Calculated properties

r²SCAN+rVV10 predicts that Sn2CuLiCl6 (R3) has a computed bandgap of 2.31 eV.